Computed values

Within PET-OMat-S (machine-learned potential), MnCoTe2S2 [Pm] is found to have a lowest zone-center optical phonon frequency (negative if imaginary) of 108.3 cm-1.
In3PAsBi [Imm2] was studied in LDA, where its lowest zone-center optical phonon frequency (negative if imaginary) equals 31.40 cm-1.
PtAgCuAl [F-43m] was studied in SevenNet-0 (machine-learned potential), where its lowest zone-center optical phonon frequency (negative if imaginary) equals 106.1 cm-1.
Within PET-OMat-S (machine-learned potential), Mg7Se2Te5 [R3m] is found to have a lowest zone-center optical phonon frequency (negative if imaginary) of 19.88 cm-1.
zirconium(IV) oxide [Pca21] (under biaxial strain of +1% in the (100) plane) was studied in PBEsol, where its lowest zone-center optical phonon frequency (negative if imaginary) equals 119.4 cm-1, its relative permittivity ε_r (electronic contribution, averaged over directions) equals 5.529 and its orientationally averaged refractive index in the long-wavelength limit equals 2.351. When unstrained ZrO2 (phase not stated) is measured, the electronic permittivity is 4.8 (from refractive index squared) and the refractive index is 2.19 (average index).
Within PET-OMat-S (machine-learned potential), tantalum diarsenide [P6222] is found to have a lowest zone-center optical phonon frequency (negative if imaginary) of 52.82 cm-1.
the magnesium zinc oxide Mg2ZnO3 [I4/mmm] was studied in PBEsol, where its lowest zone-center optical phonon frequency (negative if imaginary) equals 159.7 cm-1, its relative permittivity ε_r (electronic contribution, averaged over directions) equals 3.841, its orientationally averaged refractive index in the long-wavelength limit equals 1.960 and its extraordinary minus ordinary refractive index equals -0.028.
hexagonal-diamond germanium [P63/mmc] was studied in PW91, where its lowest zone-center optical phonon frequency (negative if imaginary) equals 50.29 cm-1.
Ga4TeSe2S [P3m1] was studied in PBE+D3(BJ), where its lowest zone-center optical phonon frequency (negative if imaginary) equals 20.77 cm-1.
dhcp cobalt metal [P63/mmc] was studied in r²SCAN, where its lowest zone-center optical phonon frequency (negative if imaginary) equals 104.2 cm-1.
the ruthenium palladium germanide RuPdGe2 [P21] was studied in MACE-MPA-0 (machine-learned potential), where its lowest zone-center optical phonon frequency (negative if imaginary) equals 78.48 cm-1.
Within SevenNet-0 (machine-learned potential), zirconium orthogermanate [I-4m2] is found to have a lowest zone-center optical phonon frequency (negative if imaginary) of 126.2 cm-1.
Within PBE, strontium metagermanate [R32] (pressure: 15 GPa) is found to have a lowest zone-center optical phonon frequency (negative if imaginary) of -51.21 cm-1.
InAuSb2 [P-4m2] was studied in PBEsol, where its lowest zone-center optical phonon frequency (negative if imaginary) equals 33.87 cm-1.
Within PBEsol, TiSiC2 [P3m1] (uniaxial strain ε = +1% along [0001]) is found to have a lowest zone-center optical phonon frequency (negative if imaginary) of 196.7 cm-1.
BiSeBr [Pnma] (on the lattice of BiSBr) was studied in r2SCAN+D3(BJ), where its lowest zone-center optical phonon frequency (negative if imaginary) equals 27.81 cm-1.